First-principles data

With PBEsol on r2SCAN+rVV10 geometries, we obtain for an unsupported 8-cation-layer (011) slab cleaved from ferroelectric o-Hf0.5Zr0.5O2 (Pca21) (1 H2O adsorbed for every 37 Å² of each face, alternately stacked Hf and Zr planes, polar direction parallel to c) (remark: not checked against measurements; it may have no barrier to the lower form; sensitive to the arrangement of H; only metastable) an electron potential energy in vacuum outside the positive polar surface minus that outside the negative one of -1.83 eV.
Calculations on an unsupported 5-cation-layer (111) slab cleaved from ferroelectric o-HfO2 (Pca21) (polar direction c, 45 Å² surface cell with 1 H⁺ attached to the negative face and 1 F⁻ to the positive face) with PBEsol on r2SCAN+rVV10 geometries (remark: not checked against measurements; sensitive to the arrangement of H) yield an electron potential energy in vacuum outside the positive polar surface minus that outside the negative one of 1.36 eV.